Calculated properties

formula  system  theory  remark  result
rearranged form of amorphous Al2O3 with F  one impact of a neutral 50 eV Ar atom, incident along the normal, aimed at a point 0.1 Å from the highest Al atom, on a line that passes 0.84 Å from F 1.3 Å above the top and 0.10 Å from Al at the top, slab at 0 K, depths below the host's highest atom, negative above it  r2SCAN molecular dynamics  one trajectory, not a mean; a learned potential made the glass  depth z of the projectile 36.5 fs into the simulation -0.95 Å; depth z of the projectile 51.8 fs into the simulation -0.94 Å; depth z of the projectile 70.7 fs into the simulation -1.12 Å; depth z of the projectile 116 fs into the simulation -2.00 Å; depth z of the projectile 138 fs into the simulation -2.48 Å
Si(100)-(2×1) surface with all dimers doubly occupied by F (one per dimer atom)  one impact of a neutral 50 eV Ar atom, incident at 75° from the normal, on a line that passes 1.24 Å from F 1.5 Å above the top and 0.74 Å from F 1.5 Å above the top, slab at 0 K, depths below the host's highest atom, negative above it  r2SCAN molecular dynamics  one trajectory, not a mean  depth z of the projectile 98.2 fs into the simulation -4.36 Å
Si-CH3-capped amorphous SiO2 with 4.1 groups per nm²  one impact of a neutral 25 eV Xe atom, incident along the normal, aimed at a point 0.1 Å from the highest Si atom, on a line that passes 1.28 Å from H 1.7 Å above the top and 1.40 Å from C 0.8 Å above the top, slab at 0 K, depths below the host's highest atom, negative above it  r2SCAN molecular dynamics  one trajectory, not a mean; a learned potential made the glass  depth z of the projectile 64.3 fs into the simulation -1.29 Å; depth z of the projectile 74.8 fs into the simulation -0.98 Å; depth z of the projectile 155.8 fs into the simulation -0.52 Å; depth z of the projectile 236.5 fs into the simulation -0.96 Å; depth z of the projectile 357.6 fs into the simulation -2.36 Å; depth z of the projectile 438.6 fs into the simulation -3.40 Å
NH2/NH-terminated amorphous Si3N4 after structural rearrangement  one impact of a neutral 35 eV Ar atom, incident along the normal, aimed at a point 0.1 Å from the middle of the widest gap between the top atoms, on a line that passes 1.87 Å from H 2.1 Å below the top and 0.54 Å from N 3.1 Å below the top, slab at 0 K, depths below the host's highest atom, negative above it  r2SCAN molecular dynamics  the slab is thin for this impact; one trajectory, not a mean; a learned potential made the glass  depth z of the projectile 293.9 fs into the simulation 1.03 Å; depth z of the projectile 349.9 fs into the simulation -0.65 Å